Calculated properties

Q: What does MVS give for C6N4 (P2_1/c) ((010) biaxial strain, ε∥ = +1.6%, ε⊥ = 0) (remark: doubtful)?
A: The hole conductivity effective mass (directional harmonic mean) is 2.301 mₑ.

Q: What does PET-OMat-S (machine-learned potential) give for Ga6InP6Sb (R3m)?
A: The elastic stiffness c44 is 34.83 GPa, the Poisson's ratio (Voigt–Reuss–Hill average) is 0.252, the empirically predicted hardness HV is 5.848 GPa, the polycrystalline longitudinal sound velocity is 5.173 km/s, the polycrystalline shear wave velocity is 2.979 km/s and the Debye temperature (elastic) is 347.1 K.

Q: What does PBEsol give for Pb2MgHgTe4 (Cmmm)?
A: The atomic volume is 30 Å³/atom.

Task: estimate the HSE06+D3(BJ) result for C4Te6 (P2_1/c) (remark: doubtful: it relaxed to a cell whose proportions differ from the given one's by over 8%).
Answer: atomic volume 25 Å³/atom

Task: estimate the PBEsol result for the Ba-Mg compound Ba5Mg (P-62m).
Answer: theoretical Eg 0.0 eV

Task: estimate the PBEsol result for Au7In2Ga2 (C2/m).
Answer: DOS near EF (about ±0.4 eV) 0.284 states/eV per atom, VRH shear modulus G 19.43 GPa, VRH-averaged elastic modulus E 54.83 GPa, Poisson's ratio (Voigt–Reuss–Hill average) 0.411, polycrystalline longitudinal sound velocity 3.072 km/s and polycrystalline shear wave velocity 1.195 km/s

Task: estimate the PBEsol result for Au4SnGeSb2 (Imma) (Imma ordered phase, 62% dissimilar pairs).
Answer: atomic volume 22 Å³/atom

Q: What does AM05+U give for infinite-layer nickelate GdNiO2?
A: The net spin moment is 1.7 Bohr magnetons per atom.